DFT results

Task: estimate the DFT-r2SCAN result for Pb on the Mg site (Pb_Mg) (4-fold site) in β′-Mg9Si5 (substitution level 1/18).
Answer: DOS within ~0.4 eV of E_F 0.141 states/eV per atom